Simulation summary

According to LDA, GaN with 16.7% cation-site Nd doping in the layered-hexagonal (h-BN-type) phase, layers held planar (relaxed lattice parameters and positions (zero stress), one Ga40Nd8N48 SQS, no configurational averaging) (remark: not checked against measurements) has an a-axis lattice constant of 3.411 angstrom and a c of 4.829 angstrom.